Computed values

## amorphous SiO2 film surface with an areal OH density of 4.1/nm², reaction O-H* + RuCp2 → O-Ru(C5H5)* + CpH (RuCp2 = bis(cyclopentadienyl)ruthenium) at a full inhibitor layer of bis(dimethylamino)dimethylsilane (bound by SiMe2(NMe2)2 + H* → SiC4H12N* + C2H7N; 2.1 per nm²), 1.45 nm² supercell, gas pressure 10 Pa
transition-state theory on optB88-vdW//r2SCAN+rVV10 results
remark: not checked against measurements; one patch of a glass that a learned potential made; the separated products may be too high; the slab has a lower form; with estimated vibrations
Arrhenius activation energy of desorption of the gaseous product (250 °C): 1.13 eV
log10 of the rate constant of desorption of the gaseous product in s⁻¹ (250 °C): 7.1

## β-Si3N4(0001) with 6.0 OH and 6.0 NH per nm², carrying the product of Ru(dmbd)(CO)3 → Ru(dmbd)(CO)2* + CO, reaction Ru(dmbd)(CO)2* + H2 → Ru(dmbd)(CO)2(H2) (which leaves the surface), 1.50 nm² supercell, gas pressure 10 Pa
transition-state theory on r2SCAN+rVV10 results
remark: not checked against measurements; the slab has a lower form
Arrhenius activation energy of desorption of the gaseous product (250 °C): 0.50 eV
log10 of the prefactor of desorption of the gaseous product in s⁻¹ (250 °C): 17.4
log10 of the rate constant of desorption of the gaseous product in s⁻¹ (250 °C): 12.6